DFT results

Calculations on tetragonal silver indium sulfide (under uniaxial strain of +1% in the [100] direction) with HISS yield a computed bandgap energy of 2.09 eV. As measured, unstrained AgInS2 (chalcopyrite, I-42d) has a band gap of 1.87 eV (300 K).

With ωB97X, we obtain for As1 Cs1 Zn1 in No. 12 a computed bandgap energy of 5.56 eV.

With r²SCAN, we obtain for Ag1 Li1 Te2 Zn1 in No. 156 (fixed NaLiZnTe2 cell) a computed bandgap energy of 0.89 eV.

Calculations on wurtzite beryllium oxide in No. 186 with HLE17 yield a computed bandgap energy of 8.71 eV. In the lab, it shows a band gap of 10.6 eV.